Simulation summary

α-quartz SiO2, P at the O position, charge +1, C1 symmetry, atom: the defect's P, with 2 Si as neighbours / HSE06 at r²SCAN's lattice (remark: the ground state's spin is unsure) / Einstein frequency along the stiffest axis (all other atoms fixed) 432 cm⁻¹
hafnon (HfSiO4), complex formed by La at the Hf position and B at the Si position, charge 0, Cs symmetry, atom: the defect's B, with 4 O as neighbours / DFT-r2SCAN / Einstein frequency along the stiffest axis (all other atoms fixed) 1036 cm⁻¹ / second-highest vibrational wavenumber from the single-atom partial Hessian (all other atoms frozen) 979 cm⁻¹ / ν̃_E (softest axis, all other atoms fixed) 520 cm⁻¹
2H-MoS2, complex formed by P at the S position and N at the S position, 2H polytype, at the measured lattice, charge 0, C3v symmetry, atom: the defect's N, with 3 Mo and 1 P as neighbours / DFT-r2SCAN (remark: the structure may be metastable in r2SCAN) / Einstein frequency along the stiffest axis (all other atoms fixed) 631 cm⁻¹ / second-highest vibrational wavenumber from the single-atom partial Hessian (all other atoms frozen) 625 cm⁻¹ / ν̃_E (softest axis, all other atoms fixed) 476 cm⁻¹
GaAs, Cl at the As position, charge 0, C2v symmetry, atom: the defect's Cl, with 4 Ga as neighbours / DFT-r2SCAN / Einstein frequency along the stiffest axis (all other atoms fixed) 206 cm⁻¹ / second-highest vibrational wavenumber from the single-atom partial Hessian (all other atoms frozen) 174 cm⁻¹ / ν̃_E (softest axis, all other atoms fixed) 84 cm⁻¹ / largest wavenumber from the one-atom partial Hessian (rest of the 64-site supercell frozen, one k-point) 212 cm⁻¹